DFT results

Formula	Space group	System	Functional	Result
monoclinic aluminum orthoniobate	-	Ni substitutional on Al, 1-in-6 replacement	r2SCANh	calculated gap between filled and empty levels 2.127 eV; net spin moment of the cell 1 μB; largest spin moment on one atom 0.949 μB
monoclinic Ga₄NAs₃	Pm	Bi substitutional on As (site 1 of 3), 1-in-12 replacement	HSE06	calculated gap between filled and empty levels 0.153 eV